We ran r2SCAN on Sr2CaPd4In3 (P-4m2) and found that its avg. Bader charge (Sr) is 1.42 e, its avg. Bader charge (Ca) is 1.30 e, its avg. Bader charge (Pd) is -1.08 e and its avg. Bader charge (In) is 0.06 e. We ran r2SCAN on Ni3 Si2 Y1 (#194) and found that its avg. Bader charge (Y) is 1.74 e, its avg. Bader charge (Ni) is -0.55 e and its avg. Bader charge (Si) is -0.05 e. We ran r²SCAN+rVV10 on Cl6 Hg3 Te2 U1 (#14) and found that its avg. Bader charge (Hg) is 0.38 e, its avg. Bader charge (U) is 2.40 e, its avg. Bader charge (Te) is 0.21 e and its avg. Bader charge (Cl) is -0.66 e. We ran r2SCAN on As2 Co2 Sr1 (#139) and found that its avg. Bader charge (Sr) is 1.42 e, its avg. Bader charge (Co) is 0.10 e and its avg. Bader charge (As) is -0.81 e. We ran r²SCAN+U on CrAsO4 (I41md) and found that its avg. Bader charge (Cr) is 1.93 e, its avg. Bader charge (As) is 2.86 e and its avg. Bader charge (O) is -1.20 e. We ran r2SCAN on stannite CuZn<sub>2</sub>GaSe<sub>4</sub> and found that its avg. Bader charge (Cu) is 0.42 e, its avg. Bader charge (Zn) is 0.82 e, its avg. Bader charge (Ga) is 1.08 e and its avg. Bader charge (Se) is -0.79 e. We ran r2SCAN on Mn1 Ni5 (#123) and found that its avg. Bader charge (Mn) is 0.50 e and its avg. Bader charge (Ni) is -0.10 e. When Sc2RuZn2 (I4/mmm) is calculated with r2SCAN, the avg. Bader charge (Sc) is 1.48 e, the avg. Bader charge (Ru) is -1.89 e and the avg. Bader charge (Zn) is -0.54 e. We ran r²SCAN+rVV10 on C<sub>10</sub>H<sub>18</sub>O<sub>3</sub> (#2) and found that its avg. Bader charge (C) is 0.22 e, its avg. Bader charge (H) is 0.08 e and its avg. Bader charge (O) is -1.23 e. When Ag3 Ba3 Sn1 (#12) is calculated with r2SCAN, the avg. Bader charge (Ba) is 1.19 e, the avg. Bader charge (Ag) is -0.88 e and the avg. Bader charge (Sn) is -0.95 e. When Au8 Mn1 (#139) is calculated with r2SCAN, the avg. Bader charge (Mn) is 1.12 e and the avg. Bader charge (Au) is -0.14 e. We ran r2SCAN on pre-perovskite PbTiO<sub>3</sub> (#87) and found that its avg. Bader charge (Pb) is 1.39 e, its avg. Bader charge (Ti) is 2.29 e and its avg. Bader charge (O) is -1.23 e. We ran r2SCAN on Co1 Cu1 La2 Zn1 (#11) and found that its avg. Bader charge (La) is 1.11 e, its avg. Bader charge (Co) is -1.01 e, its avg. Bader charge (Cu) is -0.92 e and its avg. Bader charge (Zn) is -0.29 e. When Al2 Ca1 O16 Si6 (#1) is calculated with r2SCAN, the avg. Bader charge (Ca) is 1.67 e, the avg. Bader charge (Al) is 2.58 e, the avg. Bader charge (Si) is 3.35 e and the avg. Bader charge (O) is -1.68 e. When C<sub>5</sub>H<sub>8</sub>IN<sub>3</sub> (#14) is calculated with r²SCAN+rVV10, the avg. Bader charge (C) is 0.60 e, the avg. Bader charge (H) is 0.20 e, the avg. Bader charge (N) is -1.31 e and the avg. Bader charge (I) is -0.69 e. When BaAuInSn2 (Imm2) is calculated with r2SCAN, the avg. Bader charge (Ba) is 1.29 e, the avg. Bader charge (Au) is -1.08 e, the avg. Bader charge (In) is 0.15 e and the avg. Bader charge (Sn) is -0.18 e.